First-principles data

Within Stillinger-Weber (force field), Cd4HgS5 (Imm2) (+3% biaxial strain in the (001) plane) is found to have a softest optical mode frequency at q = 0 (negative if unstable) of 66.10 cm^-1.
Within GGA-PBEsol, HfSiO4 (Cmmm) (applied [010]–[100] shear of +4.5%) is found to have a softest optical mode frequency at q = 0 (negative if unstable) of 148.6 cm^-1 and an ε∞ (isotropic average) of 4.330. In experiments on unstrained HfSiO4 (phase not stated), the electronic permittivity is 3.8.
Al3PAsSb (Cm) was studied in GGA-PBE, where its softest optical mode frequency at q = 0 (negative if unstable) equals 79.26 cm^-1.
ordered Na0.5Li0.5Si (C2/c) was studied in PET-OMat-S (machine-learned potential), where its softest optical mode frequency at q = 0 (negative if unstable) equals 22.33 cm^-1.
Cd2PbSSe2 (P-3m1) (+2.4% biaxial strain parallel to (0001)) was studied in GGA-PBE, where its softest optical mode frequency at q = 0 (negative if unstable) equals -51.77 cm^-1.
Si2CGe (I-42d) (+1% biaxial strain parallel to (001)) was studied in DFT-LDA, where its softest optical mode frequency at q = 0 (negative if unstable) equals 155.4 cm^-1.
InKS2 (R-3m) (+1.5% biaxial strain parallel to (0001)) was studied in GGA-PBEsol, where its softest optical mode frequency at q = 0 (negative if unstable) equals 94.97 cm^-1, its ε∞ (isotropic average) equals 5.657, its long-wavelength refractive index n∞ averaged over polarisation directions equals 2.378 and its birefringence (ne − no) equals -0.379.
Within PET-OMAD-S (machine-learned potential), ordered Zr0.25Ti0.75Si (Pmmm) is found to have a softest optical mode frequency at q = 0 (negative if unstable) of -40.59 cm^-1.
Within GGA-PBE, WTiO5 (Amm2) is found to have a softest optical mode frequency at q = 0 (negative if unstable) of -368.6 cm^-1.
Within GGA-PBE, SnPbBa2O6 (P4/mmm) is found to have a softest optical mode frequency at q = 0 (negative if unstable) of 71.69 cm^-1.
SrGeN2 (P4/nmm) was studied in GGA-PBE, where its softest optical mode frequency at q = 0 (negative if unstable) equals 106.7 cm^-1.
Within DFT-LDA, zinc-blende SiGe (F-43m) (+1% biaxial strain in the (001) plane) is found to have a softest optical mode frequency at q = 0 (negative if unstable) of 405.7 cm^-1.
Within PET-OMAD-S (machine-learned potential), Sn2CGe (P-4m2) is found to have a softest optical mode frequency at q = 0 (negative if unstable) of 36.70 cm^-1.
hcp Zn (+2.25% biaxial strain parallel to (11-20)) was studied in SevenNet-l3i5 (machine-learned potential), where its softest optical mode frequency at q = 0 (negative if unstable) equals 47.70 cm^-1.
GaSr3 (Fm-3m) was studied in DFT-LDA, where its softest optical mode frequency at q = 0 (negative if unstable) equals 53.73 cm^-1.
CdZnSnO4 (Pmma) was studied in MACE-MPA-0+D3(BJ) (machine-learned potential), where its softest optical mode frequency at q = 0 (negative if unstable) equals 46.55 cm^-1.